Ag8Si3GeS12 in P1
functional: HSE
calculated bandgap energy: 2.42 eV

ordered Ta0.5Nb0.5C in I41/amd, tetragonal, (001) surface plane, 6.7 Å thin film
functional: vdW-DF
calculated bandgap energy: 0.00 eV